Computed values

Q: What does r²SCAN give for CaPdAl₂ [Cmcm]?
A: The density is 4.16 g/cm³, the energy above competing phases is 1 meV/atom and the states at Fermi level is 0.40 per eV per atom.

Task: estimate the r2SCAN+rVV10 result for CaPb2F6 [P-3].
Answer: density 7.13 g/cm³, energy above competing phases 41 meV/atom and cohesive energy 4.64 eV/atom

Task: estimate the GGA-PBE result for Ba2Sr2Cu13 [R-3m].
Answer: density 5.55 g/cm³, energy above competing phases 53 meV/atom, cohesive energy 3.12 eV/atom and states at Fermi level 0.45 per eV per atom

Task: estimate the r²SCAN result for C15 TaV2 [Fd-3m].
Answer: density 10.50 g/cm³, energy above competing phases 15 meV/atom, cohesive energy 5.89 eV/atom and states at Fermi level 1.72 per eV per atom

Q: What does r²SCAN give for magnesium sulphide [P6₃/mmc]?
A: The density is 2.22 g/cm³, the energy above competing phases is 48 meV/atom and the cohesive energy is 3.96 eV/atom.
Experimentally, MgS (Fm-3m) has a cohesive energy of 739 kJ/mol (heats of formation). Experimentally, MgS (cubic, Fm-3m) has a density of 2.68 g/cm³ (theoretical density).

Q: What does r²SCAN give for SrAl4 [I4/mmm]?
A: The density is 2.92 g/cm³, the energy above competing phases is -68 meV/atom, the cohesive energy is 3.49 eV/atom and the states at Fermi level is 0.25 per eV per atom.
When it is measured, the density is 2.948 g/cm³ (X-ray density).

Task: estimate the r²SCAN result for rubidium auride [Fm3̄m].
Answer: density 5.57 g/cm³, energy above competing phases 79 meV/atom and cohesive energy 2.33 eV/atom
Measurements on RbAu (CsCl type, Pm-3m) find a density of 6.78 g/cm³.

Q: What does r²SCAN give for Zr₇Pd₁₃ [C2/m]?
A: The density is 9.69 g/cm³, the energy above competing phases is 28 meV/atom, the cohesive energy is 5.42 eV/atom and the states at Fermi level is 0.47 per eV per atom.

Q: What does r2SCAN+rVV10 give for Na₃TbICl₅ [P3c1]?
A: The density is 3.28 g/cm³ and the energy above competing phases is 41 meV/atom.

Task: estimate the GGA-PBE result for BaPtCd₂ [Cmcm].
Answer: density 8.65 g/cm³, energy above competing phases -22 meV/atom, cohesive energy 2.76 eV/atom and states at Fermi level 0.50 per eV per atom

Q: What does r2SCAN+rVV10 give for BeTiN2 [P-3m1]?
A: The density is 3.70 g/cm³, the energy above competing phases is 225 meV/atom and the cohesive energy is 5.92 eV/atom.

Task: estimate the r²SCAN result for BaLaCu₄ [P6/mmm].
Answer: density 6.51 g/cm³, energy above competing phases 24 meV/atom, cohesive energy 3.69 eV/atom and states at Fermi level 0.63 per eV per atom